{"compound": "Cu2SnSe2S", "space_group": "No. 36", "system": "(3 1 0) surface plane", "method": "r2SCAN", "E_surf [J/m^2]": 0.32}
{"compound": "NiAs-type ScTe", "system": "wavelength: 633, thickness: 10", "method": "r2SCAN", "difference in reflectivity between polarization directions at a wavelength of 633 nm [points]": 11}
{"compound": "Li2BaMg(PO4)2", "space_group": "No. 147", "method": "Slack's formula on r²SCAN's elastic constants", "lattice thermal conductivity at 300 K from the Slack model [W/mK]": 10.18}
{"compound": "Na2ZrS3", "space_group": "C2/m", "method": "r2SCAN", "D_calc [g/cc]": 3.09, "energy above the lowest-energy combination of other phases [meV/atom]": -65, "energy of cohesion [eV atom⁻¹]": 4.50}
{"compound": "stannite-type Cu2CoSnS4", "method": "r2SCAN", "calculated E_gap [eV]": 0.69}
{"compound": "Mg6Ni16Ge7", "space_group": "No. 225", "method": "r2SCAN", "net magnetic moment μ [Bohr magnetons per atom]": 0.00}
{"compound": "wolframite-type ScNbO4", "space_group": "P2/c", "system": "(010) surface", "method": "r2SCAN", "ionisation energy [eV]": 7.33}
{"compound": "CaV3O8", "space_group": "P21/m", "method": "r²SCAN+U", "D_calc [g/cc]": 3.54, "energy above the lowest-energy combination of other phases [meV/atom]": 18}
{"compound": "Rb2Cu2SnTe4", "space_group": "Fmm2", "method": "r2SCAN", "incompressibility [GPa]": 24}
{"compound": "MgAl2GeN4", "space_group": "I-42m", "method": "r2SCAN", "calculated E_gap [eV]": 3.95}
{"compound": "Ni2B", "space_group": "No. 62", "system": "(1 1 2) surface plane, no spin", "method": "r2SCAN", "E_surf [J/m^2]": 2.29}
{"compound": "Y2CuGe3", "space_group": "No. 69", "system": "(1 1 3) surface plane", "method": "r²SCAN+rVV10", "E_surf [J/m^2]": 1.26}
{"compound": "Ruddlesden-Popper Sr4Fe3O10", "method": "r2SCAN", "V/N [Å3/atom]": 12.0}
{"compound": "LiTiO(AsO4)", "space_group": "No. 62", "method": "HSE06", "remark": "without LO-TO splitting", "highest Γ-point phonon frequency [cm^-1]": 1004}
{"compound": "KCuZrTe3", "space_group": "No. 11", "method": "Boltzmann equation in r²SCAN", "off-diagonal fraction κ_OD/κ_L at 300 K (BTE, r2SCAN) [%]": 19.58, "ratio of the largest to the smallest principal lattice thermal conductivity at 300 K calculated with r2SCAN": 3.8, "lowest directional κ_L at 300 K (r2SCAN) [W/mK]": 0.35, "mean phonon Γ/ω (r2SCAN, 300 K) [%]": 4.7, "average lattice thermal conductivity at 300 K from the Boltzmann transport equation with r2SCAN [W/mK]": 0.79}
{"compound": "GdSF", "space_group": "No. 129", "system": "(0 0 1) surface plane", "method": "r2SCAN", "E_surf [J/m^2]": 0.56}